Compound & Symmetry & Functional & Remark & Result \\
\hline
Sr$_2$CaSbBr$_3$ & P4/mmm & PET-OMAD-S (machine-learned potential) & - & volume 35 Å³ per atom \\
Sc$_5$TiW$_2$Zn$_4$ & I4mm & r2SCAN & - & density 6.901 g/cm³; mean distance to the nearest neighbour 2.818 Å; lattice constant a 4.634 Å; lattice constant c 20.21 Å; mean distance from Ti to its 8 nearest neighbours 2.799 Å; mean distance from Sc to its 8 nearest neighbours 2.879 Å \\
CsHS (cesium bisulfide) & I4/m & r2SCAN & - & static dielectric constant 8 \\
Ag$_2$Au$_2$Al & C2/m & r2SCAN & doubtful: the cell and its end members may not have kept one structure & energy of mixing from Au4Al and Ag4Al in the I4/m structure -50.24 meV/atom \\